| formula | space group | theory | remark | result |
|---|---|---|---|---|
| Au1 Br2 Cl1 K4 | #10 | optB88-vdW | doubtful | direction-averaged hole mass mh (harmonic mean) 1.881 m_e |
| In4 P4 S1 Zn1 | #160 | PBEsol | - | direction-averaged hole mass mh (harmonic mean) 0.159 m_e; modulus of rigidity (Hill average) 31.31 GPa; Young's modulus (Voigt–Reuss–Hill average) 81.22 GPa; second-order elastic constant C11 115.4 GPa; second-order elastic constant C12 46.00 GPa |
| Br6 Pd1 Sr1 | #166 | mBEEF | - | direction-averaged hole mass mh (harmonic mean) 2.482 m_e |
| Br4 Na2 Sr1 | #12 | PBEsol+D3 | - | direction-averaged hole mass mh (harmonic mean) 1.559 m_e |